Calculated properties

Formula & Case & Method & Remark & Result \\
\hline
pristine Cu(111) & reaction Ru(tmm)(CO)3 → C7H5O3Ru* + H* (by C-H scission; Ru(tmm)(CO)3 = tricarbonyl(trimethylenemethane)ruthenium), 0.88 nm² slab cell, gas phase at 10 Pa & transition-state theory on rev-vdW-DF2//r²SCAN+rVV10 & this method missed its lab check on sticking probabilities; a lower, reacted state exists; assumes that the H is carried off & log10 of the net turnover frequency in s⁻¹ at 150 °C, neglecting competing reactions -5.7; log10 of the net turnover frequency in s⁻¹ at 250 °C, neglecting competing reactions -4.7; log10 of the net turnover frequency in s⁻¹ at 350 °C, neglecting competing reactions -4.0; log10 of the net turnover frequency in s⁻¹ at 450 °C, neglecting competing reactions -3.5 \\
bare W(110) & reaction [C4H9S]* + SiH2(NEt2)2 → NEt2* + [C4H9S]SiH2(NEt2) (SiH2(NEt2)2 = bis(diethylamino)silane) at a full inhibitor layer of butanethiol (bound by BuSH → C4H9S* + ½ H2; 6.1 per nm²), 1.48 nm² cell, gas at 10 Pa & transition-state theory on rev-vdW-DF2//r²SCAN+rVV10 & not checked against measurements; from a constrained structure, not a true saddle; the final products' energy is unknown; with estimated vibrations & log10 of the net turnover frequency in s⁻¹ at 150 °C, neglecting competing reactions -112.5; log10 of the net turnover frequency in s⁻¹ at 250 °C, neglecting competing reactions -91.6; log10 of the net turnover frequency in s⁻¹ at 350 °C, neglecting competing reactions -77.5 \\
bare TiN(100) surface & reaction [CH3O]* + Mo(CO)6 → [CH3O]Mo(CO)5* + CO at a full inhibitor layer of trimethoxy(propyl)silane (bound by Si(nPr)(OMe)3 → SiC5H13O2* + CH3O*; 1.7 per nm²), 1.78 nm² slab cell, gas phase at 10 Pa & transition-state theory on rev-vdW-DF2//r²SCAN+rVV10 & not checked against measurements; an unconfirmed saddle; the separated products may be too high; with estimated vibrations & log10 of the net turnover frequency in s⁻¹ at 150 °C, neglecting competing reactions -11.6; log10 of the net turnover frequency in s⁻¹ at 250 °C, neglecting competing reactions -9.8; log10 of the net turnover frequency in s⁻¹ at 350 °C, neglecting competing reactions -8.5 \\
hydroxylated (0001) face of hexagonal wurtzite ZnO with OH in bridging positions at 5.6 groups per nm² & reaction O-H* + MoF6 → O-MoF5* + HF (with that O pulled off the surface in the product's settled form), 1.08 nm² slab cell, gas phase at 10 Pa & transition-state theory on rev-vdW-DF2//r²SCAN+rVV10 & this method missed its lab check on sticking probabilities; includes a rearrangement of the surface; the polar slab has an unscreened field; the saddle may be that of another motion & log10 of the net turnover frequency in s⁻¹ at 150 °C, neglecting competing reactions 3.9; log10 of the net turnover frequency in s⁻¹ at 250 °C, neglecting competing reactions 4.2; log10 of the net turnover frequency in s⁻¹ at 350 °C, neglecting competing reactions 4.2; log10 of the net turnover frequency in s⁻¹ at 450 °C, neglecting competing reactions 4.1 \\
a-HfO$_{2}$ with an OH site density of 6.7 sites/nm² & reaction C3H4F3S* + H* → CF3C2H4SH at a full inhibitor layer of CF3C2H4SH (bound by CF3C2H4SH + OH* → C3H4SF3* + H2O; 3.3 per nm²), surface cell area 1.19 nm² & transition-state theory on r²SCAN+rVV10 & this method missed its lab check on layers' densities and losses; no saddle was found; one patch of a glass that a learned potential made; the loss may only thin the layer & log10 of the net turnover frequency in s⁻¹ at 150 °C, neglecting competing reactions -8.2; log10 of the net turnover frequency in s⁻¹ at 250 °C, neglecting competing reactions -3.0; log10 of the net turnover frequency in s⁻¹ at 350 °C, neglecting competing reactions 0.4; log10 of the net turnover frequency in s⁻¹ at 450 °C, neglecting competing reactions 2.9 \\
methylated amorphous SiO$_{2}$ with 2.8 Si-CH$_{3}$/nm² and 1.4 OH/nm² (model of SiOCH) & reaction O-H* + NiCp2 → O-Ni(C5H5)* + CpH (NiCp2 = bis(cyclopentadienyl)nickel), 1.45 nm² slab cell, gas phase at 10 Pa & transition-state theory on HSE06-D3(BJ)//r²SCAN+rVV10 & r2SCAN+rVV10 missed its lab check on sticking probabilities; one patch of a glass that a learned potential made; the slab may have a lower form & log10 of the net turnover frequency in s⁻¹ at 150 °C, neglecting competing reactions -2.3; log10 of the net turnover frequency in s⁻¹ at 250 °C, neglecting competing reactions -1.9; log10 of the net turnover frequency in s⁻¹ at 350 °C, neglecting competing reactions -1.7; log10 of the net turnover frequency in s⁻¹ at 450 °C, neglecting competing reactions -1.5 \\
a-Al$_{2}$O$_{3}$ with an OH site density of 7.2 sites/nm² & reaction O-H* + MoF6 → O-MoF5* + HF at a full inhibitor layer of ethanol (bound by EtOH + OH* → C2H5O* + H2O; 5.4 per nm²), less one molecule per cell,, 1.11 nm² slab cell, gas phase at 10 Pa & transition-state theory on optB88-vdW//r²SCAN+rVV10 & not checked against measurements; one patch of a glass that a learned potential made; the slab has a lower form; with estimated vibrations & log10 of the net turnover frequency in s⁻¹ at 250 °C, neglecting competing reactions -5.2; log10 of the net turnover frequency in s⁻¹ at 400 °C, neglecting competing reactions -4.3; log10 of the net turnover frequency in s⁻¹ at 550 °C, neglecting competing reactions -3.6 \\
distorted cubic TaN(100), bare & reaction Ru(EtCp)(NC4H4) → Ru(NC4H4)* + EtCp* (Ru(EtCp)(NC4H4) = (ethylcyclopentadienyl)(pyrrolyl)ruthenium), 1.54 nm² slab cell, gas phase at 10 Pa & transition-state theory on r²SCAN+rVV10 & this method missed its lab check on sticking probabilities; a higher saddle may lie on the way; a structure isn't fully relaxed; crowded by its periodic images; its electronic state is in doubt; the adsorbed molecule has a nearly broken bond; the ideal slab's distortion is peculiar to this cell; the product can fall back, so it assumes a further step that takes 1 s; with estimated vibrations & log10 of the net turnover frequency in s⁻¹ at 150 °C, neglecting competing reactions -6.3; log10 of the net turnover frequency in s⁻¹ at 250 °C, neglecting competing reactions -5.1; log10 of the net turnover frequency in s⁻¹ at 350 °C, neglecting competing reactions -4.3; log10 of the net turnover frequency in s⁻¹ at 450 °C, neglecting competing reactions -3.7 \\
β-Si3N4(0001) with 6.0 OH and 6.0 NH per nm², carrying the product of O-H* + RuCpEt(CO)2 → O-Ru(C5H5)(CO)2* + C2H6 & reaction Ru(C5H5)(CO)2* + H2 → RuH(C5H5)(CO)2* + H* (with that H on an atom that held the fragment), 1.50 nm² cell, gas at 10 Pa & transition-state theory on r²SCAN+rVV10 & not checked against measurements; a by-product's leaving isn't counted; a product has no bond to the surface, and might desorb; other bonds change too; the slab has a lower form & log10 of the net turnover frequency in s⁻¹ at 150 °C, neglecting competing reactions -13.5; log10 of the net turnover frequency in s⁻¹ at 250 °C, neglecting competing reactions -10.3; log10 of the net turnover frequency in s⁻¹ at 350 °C, neglecting competing reactions -8.1; log10 of the net turnover frequency in s⁻¹ at 450 °C, neglecting competing reactions -6.6 \\
bare Ru(0001) & reaction CoCp2 → C10H9Co* + H* (by C-H scission; CoCp2 = bis(cyclopentadienyl)cobalt) at a full inhibitor layer of butanethiol (bound by BuSH → C4H9S* + ½ H2; 5.7 per nm²), 1.57 nm² cell, gas at 10 Pa & transition-state theory on rev-vdW-DF2//r²SCAN+rVV10 & not checked against measurements; a structure isn't fully relaxed; from a constrained structure, not a true saddle; the final products' energy is unknown; the inhibitors move aside, over an unknown barrier; with estimated vibrations & log10 of the net turnover frequency in s⁻¹ at 150 °C, neglecting competing reactions -54.4; log10 of the net turnover frequency in s⁻¹ at 250 °C, neglecting competing reactions -44.2; log10 of the net turnover frequency in s⁻¹ at 350 °C, neglecting competing reactions -37.2 \\
bare Pt(111) & reaction Hf(NMe2)4 → C8H23HfN4* + H* (by C-H scission; Hf(NMe2)4 = tetrakis(dimethylamido)hafnium) at a full inhibitor layer of acetic acid (bound by AcOH → C2H3O2* + ½ H2; 7.2 per nm²), 1.67 nm² cell, gas at 10 Pa & transition-state theory on r²SCAN+rVV10 & not checked against measurements; a product has no bond to the surface, and might desorb; an inhibitor lifts off the surface, over an unknown barrier; an unconfirmed saddle; assumes that the H is carried off; includes a rearrangement of the surface; the inhibitors move aside, over an unknown barrier; with estimated vibrations & log10 of the net turnover frequency in s⁻¹ at 150 °C, neglecting competing reactions -8.3; log10 of the net turnover frequency in s⁻¹ at 250 °C, neglecting competing reactions -7.9; log10 of the net turnover frequency in s⁻¹ at 350 °C, neglecting competing reactions -7.5 \\
Cu2O(100) with 5.6 bridging OH per nm² (a model of copper's native oxide), carrying the product of Ru(cymene)(chd) → C16H21Ru* + H* (by C-H scission, and then H2O leaves to the gas, taking the surface's OH with it) & reaction Ru(cymene)(C6H7)* + H2 → Ru(C6H7)(H2)* + cymene (with the co-reactant's H-H bond parted), 1.43 nm² slab cell, gas phase at 10 Pa & transition-state theory on r²SCAN+rVV10 & not checked against measurements; a lower path may exist; crowded by its periodic images; from a constrained structure, not a true saddle; the precursor's own reaction is doubtful; with estimated vibrations & log10 of the net turnover frequency in s⁻¹ at 150 °C, neglecting competing reactions -15.2; log10 of the net turnover frequency in s⁻¹ at 250 °C, neglecting competing reactions -11.5; log10 of the net turnover frequency in s⁻¹ at 350 °C, neglecting competing reactions -9.0; log10 of the net turnover frequency in s⁻¹ at 450 °C, neglecting competing reactions -7.2 \\
pristine Co(0001) & reaction [C4H9S]* + CoCp(CO)2 → [C4H9S]Co(C5H5)(CO)* + CO (CoCp(CO)2 = dicarbonyl(cyclopentadienyl)cobalt) at a full inhibitor layer of butanethiol (bound by BuSH → C4H9S* + ½ H2; 6.1 per nm²), 1.47 nm² slab cell, gas phase at 10 Pa & transition-state theory on optB88-vdW//r²SCAN+rVV10 & not checked against measurements; from a constrained structure, not a true saddle; the final products' energy is unknown; with estimated vibrations & log10 of the net turnover frequency in s⁻¹ at 150 °C, neglecting competing reactions -53.5; log10 of the net turnover frequency in s⁻¹ at 250 °C, neglecting competing reactions -43.6; log10 of the net turnover frequency in s⁻¹ at 350 °C, neglecting competing reactions -36.8 \\
wurtzite CoO(0001) with 5.7 bridging OH per nm² (a model of cobalt's native oxide) & reaction Ru(tmm)(CO)3 → Ru(tmm)(CO)2* + CO (Ru(tmm)(CO)3 = tricarbonyl(trimethylenemethane)ruthenium) at a full inhibitor layer of aniline (bound by aniline + OH* → C6H6N* + H2O; 3.6 per nm²), less one molecule per cell,, 1.40 nm² cell, gas at 10 Pa & transition-state theory on optB88-vdW//r²SCAN+rVV10 & not checked against measurements; from a constrained structure, not a true saddle; other bonds change too; this method nearly closes the oxide's gap; with estimated vibrations & log10 of the net turnover frequency in s⁻¹ at 150 °C, neglecting competing reactions -4.6; log10 of the net turnover frequency in s⁻¹ at 250 °C, neglecting competing reactions -3.8; log10 of the net turnover frequency in s⁻¹ at 350 °C, neglecting competing reactions -3.2 \\
a-Ta$_{2}$O$_{5}$ with an OH site density of 4.7 sites/nm² & reaction C2H5O* + H2O → EtOH + OH* at a full inhibitor layer of ethanol (bound by EtOH + OH* → C2H5O* + H2O; 4.7 per nm²), 1.27 nm² slab cell, gas phase at 10 Pa & transition-state theory on ωB97M-V//r²SCAN+rVV10 & r2SCAN+rVV10 missed its lab check on layers' densities and losses; one patch of a glass that a learned potential made; the loss may only thin the layer; the slab has a lower form & log10 of the net turnover frequency in s⁻¹ at 150 °C, neglecting competing reactions 0.1; log10 of the net turnover frequency in s⁻¹ at 250 °C, neglecting competing reactions 0.2; log10 of the net turnover frequency in s⁻¹ at 350 °C, neglecting competing reactions 0.3; log10 of the net turnover frequency in s⁻¹ at 450 °C, neglecting competing reactions 0.4 \\
bare Pnma-NiSi(010) (b < a, c) & reaction MoO2Cl2 → MoOCl2* + O*, 1.13 nm² slab cell, gas phase at 10 Pa & transition-state theory on rev-vdW-DF2//r²SCAN+rVV10 & this method missed its lab check on sticking probabilities; a structure isn't fully relaxed; includes a rearrangement of the surface; other bonds change too; the adsorbed molecule has a nearly broken bond; the product can fall back, so it assumes a further step that takes 1 s; the slab has a lower form & log10 of the net turnover frequency in s⁻¹ at 150 °C, neglecting competing reactions -13.4; log10 of the net turnover frequency in s⁻¹ at 250 °C, neglecting competing reactions -11.0; log10 of the net turnover frequency in s⁻¹ at 350 °C, neglecting competing reactions -9.4; log10 of the net turnover frequency in s⁻¹ at 450 °C, neglecting competing reactions -8.2 \\
amorphous MoO3 with 4.1 OH per nm² (a model of molybdenum's native oxide) & reaction C2H5O* + H2O → EtOH + OH* at a full inhibitor layer of ethanol (bound by EtOH + OH* → C2H5O* + H2O; 3.4 per nm²), 1.46 nm² cell, gas at 10 Pa & transition-state theory on HSE06-D3(BJ)//r²SCAN+rVV10 & r2SCAN+rVV10 missed its lab check on layers' densities and losses; one patch of a glass that a learned potential made; the loss may only thin the layer & log10 of the net turnover frequency in s⁻¹ at 150 °C, neglecting competing reactions -2.7; log10 of the net turnover frequency in s⁻¹ at 250 °C, neglecting competing reactions -2.1; log10 of the net turnover frequency in s⁻¹ at 350 °C, neglecting competing reactions -1.7; log10 of the net turnover frequency in s⁻¹ at 450 °C, neglecting competing reactions -1.4 \\
pristine Ir(111) & reaction HfCp(NMe2)3 → Hf(NMe2)3* + C5H5* (HfCp(NMe2)3 = (cyclopentadienyl)tris(dimethylamido)hafnium), 1.02 nm² slab cell, gas phase at 10 Pa & transition-state theory on r²SCAN+rVV10 & this method missed its lab check on sticking probabilities; crowded by its periodic images; the adsorbed molecule has a nearly broken bond; the product can fall back, so it assumes a further step that takes 1 s; with estimated vibrations & log10 of the net turnover frequency in s⁻¹ at 150 °C, neglecting competing reactions -8.9; log10 of the net turnover frequency in s⁻¹ at 250 °C, neglecting competing reactions -4.7; log10 of the net turnover frequency in s⁻¹ at 350 °C, neglecting competing reactions -2.9; log10 of the net turnover frequency in s⁻¹ at 450 °C, neglecting competing reactions -2.7 \\
Si(100)-(2×1), with one H on each dimer atom, carrying the product of Si-H* + Ru(dmpd)2 → Si-Ru(dmpd)* + Hdmpd (with further changes of bonds) & reaction RuH(dmpd)* + H2 → RuH2* + Hdmpd, 1.18 nm² slab cell, gas phase at 10 Pa & transition-state theory on rev-vdW-DF2//r²SCAN+rVV10 & not checked against measurements; a higher saddle may lie on the way; includes a rearrangement of the surface; other bonds change too; the precursor's own reaction is doubtful; the product can fall back, so it assumes a further step that takes 1 s & log10 of the net turnover frequency in s⁻¹ at 150 °C, neglecting competing reactions -12.0; log10 of the net turnover frequency in s⁻¹ at 250 °C, neglecting competing reactions -8.1; log10 of the net turnover frequency in s⁻¹ at 350 °C, neglecting competing reactions -5.4; log10 of the net turnover frequency in s⁻¹ at 450 °C, neglecting competing reactions -3.5 \\
bare Rh(111) & reaction Hf(NMe2)4 → C8H23HfN4* + H* (by C-H scission; Hf(NMe2)4 = tetrakis(dimethylamido)hafnium) at a full inhibitor layer of (dimethylamino)trimethylsilane (bound by SiMe3(NMe2) → SiC5H14N* + ½ H2; 2.0 per nm²), less one molecule per cell,, 0.99 nm² cell, gas at 10 Pa & transition-state theory on rev-vdW-DF2//r²SCAN+rVV10 & not checked against measurements; assumes that the H is carried off; its electronic state is in doubt; r2SCAN+rVV10's magnetism here may be an artefact; with estimated vibrations & log10 of the net turnover frequency in s⁻¹ at 150 °C, neglecting competing reactions 1.3; log10 of the net turnover frequency in s⁻¹ at 250 °C, neglecting competing reactions -0.3; log10 of the net turnover frequency in s⁻¹ at 350 °C, neglecting competing reactions -1.3 \\
(110)-oriented Mo with a (2×1) superstructure of O in threefold hollows (one O per two surface Mo atoms) & reaction MoO2Cl2 → MoO2Cl* + Cl* at a full inhibitor layer of butanethiol (bound by BuSH → C4H9S* + ½ H2; 5.0 per nm²), 1.82 nm² slab cell, gas phase at 10 Pa & transition-state theory on optB88-vdW//r²SCAN+rVV10 & not checked against measurements; from a constrained structure, not a true saddle; the inhibitors move aside, over an unknown barrier; the product can fall back, so it assumes a further step that takes 1 s; the top may be a constrained point on the way into the layer; with estimated vibrations & log10 of the net turnover frequency in s⁻¹ at 250 °C, neglecting competing reactions -16.5; log10 of the net turnover frequency in s⁻¹ at 400 °C, neglecting competing reactions -16.1; log10 of the net turnover frequency in s⁻¹ at 550 °C, neglecting competing reactions -15.8 \\
H/Si$_{0.5}$Ge$_{0.5}$(100)-(2×1) (two H per dimer, one on each atom) & reaction PH2(tBu) → PH(tBu)* + H* (PH2(tBu) = (tert-butyl)phosphine), 1.22 nm² slab cell, gas phase at 10 Pa & transition-state theory on r²SCAN+rVV10 & this method missed its lab check on sticking probabilities; one random arrangement of the alloy; the product can fall back, so it assumes a further step that takes 1 s & log10 of the net turnover frequency in s⁻¹ at 150 °C, neglecting competing reactions -8.7; log10 of the net turnover frequency in s⁻¹ at 250 °C, neglecting competing reactions -9.6; log10 of the net turnover frequency in s⁻¹ at 350 °C, neglecting competing reactions -10.2; log10 of the net turnover frequency in s⁻¹ at 450 °C, neglecting competing reactions -10.6 \\
hydroxylated monoclinic ZrO2(-111), with 4.5 bridging OH per nm², carrying the product of O-H* + Ru(dmpd)2 → O-Ru(dmpd)* + Hdmpd & reaction Ru(dmpd)* + H2 → RuH* + Hdmpd, 1.33 nm² slab cell, gas phase at 10 Pa & transition-state theory on rev-vdW-DF2//r²SCAN+rVV10 & not checked against measurements; a structure isn't fully relaxed; includes a rearrangement of the surface; the precursor's own reaction is doubtful; the product can fall back, so it assumes a further step that takes 1 s; with estimated vibrations & log10 of the net turnover frequency in s⁻¹ at 150 °C, neglecting competing reactions -13.4; log10 of the net turnover frequency in s⁻¹ at 250 °C, neglecting competing reactions -12.9; log10 of the net turnover frequency in s⁻¹ at 350 °C, neglecting competing reactions -12.6; log10 of the net turnover frequency in s⁻¹ at 450 °C, neglecting competing reactions -12.4 \\